Simulation summary

BeRbCl$_{3}$ [Cmc2$_{1}$] by r2SCAN-L => volume 25.7 Å³/atom
Al$_{3}$Cu$_{2}$PtRu$_{2}$ [Cmm2] by PET-MAD-S 1.6 (machine-learned potential) => E$_{form}$ -0.36 eV/atom